Calculated properties

* a shorted capacitor of wurtzite Al0.67Sc0.33N (0001) between Pt(111) electrodes, 12 cation planes thick, ordered alloy with zigzag chains of the rarer cation, fcc Pt strained to fit the film, abrupt single-domain model, at the interface that the polarization points away from: r2SCAN+rVV10 (remark: not checked against measurements) surface density of contacts between the film's Al and the electrode's Pt 21.7 per nm², d_min(Al_film–Pt_electrode) 3.01 Å, average Al(film)–Pt(electrode) bond length 3.05 Å